Simulation summary

Q: What does r2SCAN give for La₂Ru₂Zn₃ [#12]?
A: The ħω_p is 2.81 eV, the root-mean-square Fermi velocity is 3.29 ×10⁵ m/s, the interconnect figure of merit ρλ is 22.5 ×10⁻¹⁶ Ω m², the minimum plasma energy ħω_p is 2.03 eV, the largest principal plasma frequency is 3.57 eV and the ρ0λ along the best axis is 15.3 ×10⁻¹⁶ Ω m².

Task: estimate the r2SCAN result for Ca₂BiIrO₆ [#148].
Answer: V/N 13.5 Å³/atom

Q: What does r2SCAN give for Li₂AgUSe₄ [#10]?
A: The worst-axis resistivity scaling figure of merit ρ0 × λ is 92.5 ×10⁻¹⁶ Ω m².

Task: estimate the r2SCAN+rVV10 result for C₂₂H₄₄N₂O₄ [#2].
Answer: EFG Vzz (N) -8.67 ×10²¹ V/m², ηQ(N) 0.27, absolute value of eQV_zz/h at the nitrogen nucleus 4.28 MHz and max. NQR freq. (N) 3.50 MHz